Calculated properties

elementary step (CH3)2NNH2* → CH3N(CH2)NH2* + H* on F-covered Ir(111) with 11.6 preadsorbed F atoms per nm², cell cross-section 1.03 nm^2; rev-vdW-DF2 (remark: this method missed its lab check on clean surfaces' barriers); transition-state energy relative to the adsorbed reactant 0.36 eV; TS energy shift, covered minus clean surface, gas-referenced -2.46 eV
elementary step H2O* → OH* + H* on O-covered Rh(111) with 11.9 preadsorbed O atoms per nm², cell cross-section 1.01 nm^2; RPBE//rev-vdW-DF2; transition-state energy relative to the adsorbed reactant 1.64 eV; reverse barrier referenced to the products adsorbed separately 0.20 eV; apparent activation barrier, referenced to the gas-phase reactant 1.43 eV; TS energy shift, covered minus clean surface, gas-referenced 0.50 eV
reaction Ti(CH3)CpCl2* → TiCpCl2* + CH3* on Al-terminated γ-TiAl(110); RPBE//rev-vdW-DF2 (remark: the barrier may be far too high, as the path may not begin at the reactant's lowest pose; DFT didn't follow the whole path); transition-state energy relative to the adsorbed reactant 0.40 eV
fragmentation of Ru(0001)-bound BN(C(CH3)(NCH3))(CH3) into adsorbed atomic boron and adsorbed N,N'-dimethylacetamidinate (Me-amd), Me-amd: N,N'-dimethylacetamidinate; RPBE//rev-vdW-DF2; transition-state energy relative to the adsorbed reactant 1.38 eV